Calculated properties

| crystal | space group | system | theory | remark | result |
|---|---|---|---|---|---|
| PdPt₂NiGe₂(112̄0) surface | P3m1, #156 | slab thickness = 8.0 Å | DFT (r2SCAN) | - | average nearest-neighbor distance 2.406 Å; distance between the top and bottom atomic planes of the slab 6.149 Å; shortest interatomic distance 2.320 Å |
| HfTi₂C₂N | P3m1, #156 | - | DFT (PBEsol) | without LO-TO splitting | top zone-centre optical mode 683 1/cm |